Simulation summary

Ti(N(CH3)2)(ads) on TiN(100) (N/Ti-terminated) | optB88-vdW//rev-vdW-DF2 (remark: the same calculation in rev-vdW-DF2 missed its lab check) | formation energy relative to Ti(s), CH4(g), NH3(g) and H2(g) 2.00 eV
CH3O adsorbed on Ru(0001) already carrying 11.8 O adatoms per square nanometre, in-plane cell area 1.02 nm² | r²SCAN+rVV10//rev-vdW-DF2 (remark: the same calculation in rev-vdW-DF2 missed its lab check on clean surfaces) | formation energy E_f with respect to gaseous CH4, H2O and H2 0.91 eV | coverage-induced change in adsorption energy from the clean surface (positive if weaker) 0.59 eV
Cu_3/α-MoO3(010) (clean surface), most favorable adsorption geometry found, cluster unreacted with the surface | rev-vdW-DF2 (remark: the same calculation in r2SCAN+rVV10 missed its lab check; may include a change of the surface itself) | binding energy per atom relative to isolated adatoms (positive = bound) -0.10 eV | energy to remove one atom from the cluster as an isolated adatom -0.45 eV | formation energy per metal atom (reference: bulk metal) 0.99 eV | average binding energy per atom of the supported cluster, free-atom reference (positive = bound) 2.61 eV
0.463 at.% In-substituted Si (Fd-3m, impurity density 2.3×10²⁰ cm⁻³), ordered doping, neutral -43m-symmetry centers, lattice parameters constrained to those of the undoped r2SCAN crystal | DFT (r2SCAN) (remark: not checked against measurements) | average In nearest-neighbor distance 2.523 Å | off-centre displacement of indium 0.00 Å | average first-shell distance around the replaced atom in the undoped lattice 2.357 Å
H-terminated Si(111) (one H per surface Si atom), etch step (*Si)SiHF2 + HCl(g) → *SiH + SiHClF2(g) (HCl breaking the last Si-Si back bond), simulation cell of 1.15 nm² | transition-state theory on r²SCAN+rVV10 (remark: this method missed its lab check on barriers) | decadic logarithm of the barrier-crossing frequency per vacant site in s⁻¹ from the gas at 1 Torr and 25 °C -16.7 | decadic logarithm of the barrier-crossing frequency per vacant site in s⁻¹ from the gas at 1 Torr and 250 °C -8.6 | decadic logarithm of the barrier-crossing frequency per vacant site in s⁻¹ from the gas at 1 Torr and 600 °C -4.2 | log10 of the elementary-step rate constant in s⁻¹ from the adsorbed state at T = 25 °C -10.3 | log10 of the elementary-step rate constant in s⁻¹ from the adsorbed state at T = 250 °C -1.1
reactant-side complex (gas-phase silylation, AlF3 + Si2H6 → Al(SiH3)F2 + SiH3F), S = 0 | ωB97X-D3(BJ) | d(Si–F) for the bond formed by the reaction 3.08 Å | Mayer bond order for the silicon–fluorine bond established in the course of the reaction 0.03
the gas-phase reaction In(nacnac)3 → In(nacnac)2 + nacnac, nacnac: N,N'-dimethyl-2,4-pentanediiminato | a collision-limit estimate on ωB97M(2)//PBE0-D3(BJ) (remark: not checked against measurements) | maximum possible log10 k∞ at 200 °C, k∞ in s⁻¹ -16.5 | maximum possible log10 k∞ at 300 °C, k∞ in s⁻¹ -9.6 | maximum possible log10 k∞ at 400 °C, k∞ in s⁻¹ -4.8
bare Co(0001), reaction AlMe3 → AlMe2* + Me* (AlMe3 = trimethylaluminium), 0.84 nm² cell, gas at 10 Pa | transition-state theory on r²SCAN+rVV10 (remark: this method missed its lab check on sticking probabilities; a lower, reacted state exists; no saddle was found; the adsorbed molecule has a nearly broken bond; the product can fall back, so it assumes a further step that takes 1 s) | log10 of the net rate per site in s⁻¹ at 150 °C, ignoring competing reactions 4.5 | log10 of the net rate per site in s⁻¹ at 250 °C, ignoring competing reactions 4.3 | log10 of the net rate per site in s⁻¹ at 350 °C, ignoring competing reactions 2.1 | log10 of the net rate per site in s⁻¹ at 450 °C, ignoring competing reactions 0.0
third transition state in the aqueous cleavage of the Si-O bond of Si-OH at a corner of the cage Si4O6, whose other corners bear H (a cluster model of SiO2) by F⁻, 3 further explicit waters, etchant at 1 mol/L, associative path; at this point: 3 H transfers | B3LYP-D4/C-PCM | Si–O_LG distance (LG: leaving group) 1.810 Å | imaginary frequency (absolute value) 822 1/cm
wurtzite GaN with Ge on 18.8% of the cation sites and compensating vacancies on 6.25% of the cation sites, stress-free, one quasi-random Ga36Ge9N48 cell, lowest unconstrained path found for polarization reversal in 48 formula units | r²SCAN+rVV10 | volume per cation site (TS) 22.89 Å³ | saddle-point c/a ratio 1.644 | theoretical band gap (at the transition state) 1.60 eV
amorphous mixed oxide of indium, gallium and zinc in the atomic proportions 2:2:1, Ga atom (bonded to 5 O; 3.82 Å from the defect) at interstitial H (charge -1; as a hydroxyl; nearest metals Zn at 2.4 Å, Ga at 2.5 Å, In at 2.5 Å, In at 3.0 Å and Ga at 3.2 Å) | LAK on r²SCAN geometries (remark: such values missed their lab check; a learned potential made the glass; it may ionize in a larger cell; metals trap two of the electrons, and in HSE06 such forms are almost never as stable as charge +1) | C_Q(⁷¹Ga) -9.8 MHz
splitting of CHCHCHCHC* into co-products CHCHCHC* and CH* on the (111) face of rhodium | RPBE//rev-vdW-DF2 (remark: not checked against measurements) | ΔE of reaction with adsorbates at infinite separation 0.12 eV
CF4 on hydroxylated α-cristobalite SiO2(101) with 4.9 Q3 silanols per nm², not dissociated, surface concentration 0.61E14 cm-2 | r²SCAN+rVV10 | surface preparation energy (distortion to the adsorption geometry) 0.00 eV | adsorbate distortion energy 0.00 eV | adsorbate-surface interaction energy relative to the deformed fragments -0.25 eV | nonlocal correlation contribution to the adsorption energy (dispersion) -0.16 eV | zero-point energy change upon adsorption (ΔZPE) 0.01 eV | largest harmonic wavenumber of the adsorbed species 1234 1/cm
tetragonal rutile stannic oxide, point defect N_i | DD-RSH-CAM | minimum N–O interatomic distance in charge state +3 1.22 Å | minimum N–O interatomic distance in charge state +2 1.30 Å | minimum N–O interatomic distance in charge state +1 1.18 Å | minimum N–O interatomic distance in charge state 0 1.31 Å
isolated neutral O–W atom pair, lowest state found, φ defined by V(r) = (Z_1Z_2e²/4πε_0r)φ(r) | scalar-relativistic r²SCAN (remark: not checked against measurements; lacks spin-orbit coupling, which matters here) | Coulomb screening factor for atoms 0.8 Å apart 0.0136 | Coulomb screening factor for atoms 0.9 Å apart 0.00851 | Coulomb screening factor for atoms 1 Å apart 0.00518 | Coulomb screening factor for atoms 1.1 Å apart 0.00286 | Coulomb screening factor for atoms 1.2 Å apart 0.00124 | Coulomb screening factor for atoms 1.3 Å apart 0.000139
fluorine incorporated interstitially at the coincidence phase boundary between (110)-oriented tetragonal MoSi2 and Si-terminated, (111)-oriented cubic (3C) SiC, interfacial solute density of one atom per 0.71 nm², 4:9 surface cells in coincidence at 0.1°, SiC side strained by -2% and -2.3% | DFT (r2SCAN) (remark: not checked against measurements; an idealized interface, with no sites tried inside the SiC; includes a transfer of charge that parted faces wouldn't have) | E_seg,FS (interstitial site in bulk MoSi2, solute on the SiC fracture surface, negative if favourable) -8.19 eV
HCOOH(ads) → COOH(ads) + H(ads) on the Ni(111) surface | harmonic transition-state theory on rev-vdW-DF2 (remark: this method missed its lab check on barriers) | log10 of the forward rate coefficient in s⁻¹ at 200 °C 8.0 | log10 of the forward rate coefficient in s⁻¹ at 300 °C 8.8 | log10 of the forward rate coefficient in s⁻¹ at 400 °C 9.3 | log₁₀(k_−1/s⁻¹), reverse step, per site with θ = 1 for each reacting adsorbate, T = 300 °C 5.1 | log10 of the fraction of gas-phase collisions with the surface that lead to reaction at 300 °C -2.0
the gas-phase protolysis MoH2Cp2 + CH3OH → MoH(CH3O)Cp2 + H2 | ωB97M-V//ωB97X-D3(BJ) | Eckart κ(T) for the highest transition state at T = 100 °C 5.2 | Eckart κ(T) for the highest transition state at T = 200 °C 2.4 | Eckart κ(T) for the highest transition state at T = 300 °C 1.8 | Eckart κ(T) for the highest transition state at T = 400 °C 1.5
ordered Hf0.5Zr0.5O2 in P-1, point defect P_Zr, alloy with ordered site occupancies | r²SCAN with HSE06 band edges (remark: such peaks were too low in GaN; this method missed its lab check on levels) | free-to-bound emission peak (radiative hole capture, initial q = -1) 1.56 eV
amorphous InGaZnO4 (a-InGaZnO4), O atom (bonded to 2 In and 1 Ga; 3.15 Å from the defect) at an O vacancy (charge 0; the missing O was bonded to 2 In and 1 Ga; nearest metals In at 1.4 Å, Ga at 1.7 Å, In at 2.2 Å, Ga at 3.7 Å and Ga at 3.7 Å) | DFT (r2SCAN) (remark: not checked against measurements; a learned potential made the glass; with the core hole its sign may differ) | initial-state chemical shift of the O 1s binding energy from its mean in the defect-free film -0.07 eV | initial-state O 1s core-level binding energy shift relative to the same atom in the defect-free structure 0.23 eV
GaN in the NaCl (B1) structure containing 41.7% yttrium on the metal sites, no applied stress, one SQS realization with cell contents Ga28Y20N48 | HSE06 on r²SCAN+rVV10 geometries (remark: this method missed its lab check) | theoretical band gap (counting any defect levels) 2.53 eV
O atom migration along the coincidence-matched Cu(111)/TiN(111) heterointerface with Ti-terminated TiN, surface cell ratio 4:3, misorientation 30°, ε1 = -2.4% and ε2 = -2.4% in TiN | DFT-PBEsol (remark: the same calculation in r2SCAN missed its lab check; an idealized interface) | ΔE for moving the solute from its most stable bulk Cu site to the segregation site (negative = downhill) -3.05 eV
isolated neutral Ni–Ru atom pair, lowest-energy state found, zero impact parameter, as a function of c.m. collision energy | scalar-relativistic ωB97M-V (remark: not checked against measurements) | closest-approach distance at 1000 eV 0.604 Å | closest-approach distance at 3000 eV 0.4294 Å
ferroelectric orthorhombic hafnium dioxide, point defect V_Hf, charge -3, spin 1/2, about C1 symmetry, nucleus: Hf with 7 O at 2.00 to 2.27 Å, 2.12 Å from the atom with the most spin | PBEsol on HSE06 geometries (remark: this charge is never the stable one; the electron may be partly the host's own; the isotropic part lacks core polarization) | isotropic hyperfine coupling constant of ¹⁷⁷Hf -19.0 MHz | dipolar ¹⁷⁷Hf hyperfine coupling constant T (A∥ = a_iso + 2T) -0.62 MHz